crystal & theory & remark & segregation energy from its most stable site in bulk W (negative if bound) [eV] \\
\hline
O diffusion along the Σ = 9 (114)[1-10] symmetric tilt boundary in body-centered cubic W & DFT (r2SCAN) & this method missed its lab check & -3.14 \\